r2SCAN meta-GGA run on Rb₂HfCl₂Br₄ [#12] finished: mean bond length between the Hf site and its 6 nearest neighbours = 2.562 angstrom
r2SCAN+rVV10 run on Hf₂S₃Se [#6] finished: mean bond length between the Hf site and its 6 nearest neighbours = 2.574 angstrom